First-principles data

rhombohedral CoZn5 (R32, rhombohedral) by DFT-r2SCAN → lowest optical phonon at the zone centre (negative if imaginary) 109.8 cm⁻¹
2H-AuAlO2 (P63/mmc) by DFT-HSE06 → lowest optical phonon at the zone centre (negative if imaginary) 60.23 cm⁻¹
trigonal TiMn2O6 (P-31m, trigonal) by SevenNet-0 (machine-learned potential) (remark: not the ground state) → lowest optical phonon at the zone centre (negative if imaginary) 131.7 cm⁻¹
tetragonal Au2HgSiTe4 (I-42m, tetragonal) by DFT-r2SCAN → lowest optical phonon at the zone centre (negative if imaginary) 10.16 cm⁻¹
cubic Cu3AsSe4 (P-43m, cubic), at 0.5 GPa by DFT-r2SCAN → lowest optical phonon at the zone centre (negative if imaginary) 61.95 cm⁻¹
Pb2AlTaO6 (R-3) by DFT-PBEsol → lowest optical phonon at the zone centre (negative if imaginary) 30.93 cm⁻¹, mean electronic relative permittivity 6.568, long-wavelength refractive index (mean over directions) 2.563, birefringence (extraordinary less ordinary index) 0.000
SnGe3Si2N8 (R-3m) by DFT-r2SCAN → lowest optical phonon at the zone centre (negative if imaginary) 122.9 cm⁻¹, mean lattice thermal conductivity at 300 K 30.42 W/(m K), lattice thermal conductivity across the c axis at 300 K 30.03 W/(m K), lattice thermal conductivity along the c axis at 300 K 31.22 W/(m K), mean lattice thermal conductivity at 300 K with a single isotope of each element 31.82 W/(m K)
monoclinic bismuth sulfobromide (BiSBr) (P21/m, monoclinic), ε_biax = +0.8% in the (100) plane by r2SCAN+D3(BJ) → lowest optical phonon at the zone centre (negative if imaginary) 38.48 cm⁻¹
rhombohedral CdAl4As4S (R3m, rhombohedral) by DFT-PBEsol → lowest optical phonon at the zone centre (negative if imaginary) 39.76 cm⁻¹, mean electronic relative permittivity 8.888, mean lattice thermal conductivity at 300 K 16.33 W/(m K), lattice thermal conductivity across the c axis at 300 K 20.87 W/(m K), mean lattice thermal conductivity at 300 K with a single isotope of each element 16.54 W/(m K), long-wavelength refractive index (mean over directions) 2.981
orthorhombic CdBe4S2Se3 (Imm2, orthorhombic), -3% axial strain in the [010] direction by DFT-r2SCAN → lowest optical phonon at the zone centre (negative if imaginary) 48.45 cm⁻¹, mean electronic relative permittivity 5.673, long-wavelength refractive index (mean over directions) 2.382
SrI2 (R-3m) by optB88-vdW → lowest optical phonon at the zone centre (negative if imaginary) 71.95 cm⁻¹
orthorhombic Ta3Mn3Ir3Al2Tl (Imm2, orthorhombic) by DFT-r2SCAN → lowest optical phonon at the zone centre (negative if imaginary) 92.93 cm⁻¹
Al4SnSiS2 (I-4) by DFT-r2SCAN → lowest optical phonon at the zone centre (negative if imaginary) 98.16 cm⁻¹, mean electronic relative permittivity 9.883, long-wavelength refractive index (mean over directions) 3.144
rhombohedral NbPdS2 (R-3m, rhombohedral) by DFT-PBEsol → lowest optical phonon at the zone centre (negative if imaginary) 88.01 cm⁻¹, resistivity from phonons at 300 K (in the basal plane) 33.27 μΩ cm, resistivity from phonons at 300 K (along c) 119.4 μΩ cm, electron-phonon coupling constant λ 0.473, electrons' mean free path at 300 K 5.372 nm
orthorhombic Rb3K3OS2 (Fmm2, orthorhombic) by DFT-PBEsol → lowest optical phonon at the zone centre (negative if imaginary) -48.78 cm⁻¹, mean electronic relative permittivity 4.023, long-wavelength refractive index (mean over directions) 2.006
Sn5S2Se2Te (R3m), +2.4% biaxial strain in the (10-10) plane, other dimensions held by DFT-r2SCAN (remark: doubtful: the cells may differ in a second way, such as a distortion that only some of them made, so their differences needn't come from the stated change) → lowest optical phonon at the zone centre (negative if imaginary) 24.56 cm⁻¹
monoclinic Na2MoO2S2 (C2/c, monoclinic) by HSE12s → lowest optical phonon at the zone centre (negative if imaginary) 49.89 cm⁻¹
tetragonal aluminum monoxycarbide (Al2CO) (P-4m2, tetragonal) by DFT-PBEsol → lowest optical phonon at the zone centre (negative if imaginary) 298.2 cm⁻¹
tetragonal FeCu2Sn4 (I4/mmm, tetragonal) by DFT-HSE06 → lowest optical phonon at the zone centre (negative if imaginary) -66.38 cm⁻¹
tetragonal cuprous aluminum tetrachloride (CuAlCl4) (I-4, tetragonal) by DFT-PBEsol → lowest optical phonon at the zone centre (negative if imaginary) 56.40 cm⁻¹
CuSnPTe (R3m) by DFT-r2SCAN → lowest optical phonon at the zone centre (negative if imaginary) 45.05 cm⁻¹
cubic ordered Hf0.75Ti0.25RhP (P-43m, cubic), in the Hf3TiRh4As4 lattice by DFT-r2SCAN → lowest optical phonon at the zone centre (negative if imaginary) 104.5 cm⁻¹
AuNiO2 (P63/mmc) by DFT-HSE06 → lowest optical phonon at the zone centre (negative if imaginary) -753.7 cm⁻¹
monoclinic Ba2Ag2S2Se (C2/m, monoclinic), (001) biaxial strain, ε∥ = +3%, ε⊥ = 0 by DFT-r2SCAN → lowest optical phonon at the zone centre (negative if imaginary) 39.28 cm⁻¹
tetragonal Cs2RbTlCl4 (I4/mmm, tetragonal), +2% uniaxial deformation along [001], cell otherwise fixed by DFT-PBEsol → lowest optical phonon at the zone centre (negative if imaginary) -50.59 cm⁻¹
orthorhombic FrLiCdTeSe (C2221, orthorhombic) by DFT-r2SCAN → lowest optical phonon at the zone centre (negative if imaginary) 34.54 cm⁻¹, mean electronic relative permittivity 5.045, long-wavelength refractive index (mean over directions) 2.246
monoclinic Rb2HgBr3Cl (Cm, monoclinic) by DFT-PBEsol → lowest optical phonon at the zone centre (negative if imaginary) 13.81 cm⁻¹, mean electronic relative permittivity 3.522, long-wavelength refractive index (mean over directions) 1.877
rhombohedral Lu6CoO12 (R-3, rhombohedral) by DFT-PBEsol → lowest optical phonon at the zone centre (negative if imaginary) 88.74 cm⁻¹
tetragonal Si4C3Ge (I-42m, tetragonal), +1% axial strain in the [110] direction by DFT-PBEsol → lowest optical phonon at the zone centre (negative if imaginary) 207.3 cm⁻¹
Na2CaHfTe4 (P2/m), -2.4% biaxial strain in the (001) plane, other dimensions held by DFT-r2SCAN → lowest optical phonon at the zone centre (negative if imaginary) 51.71 cm⁻¹
cubic NiZrF6 (Fm-3m, cubic), ε_biax = -0.75% in the (001) plane by DFT-HSE06 → lowest optical phonon at the zone centre (negative if imaginary) -47.51 cm⁻¹
Zn2CuAs (Fm-3m) by DFT-PBEsol → lowest optical phonon at the zone centre (negative if imaginary) 69.81 cm⁻¹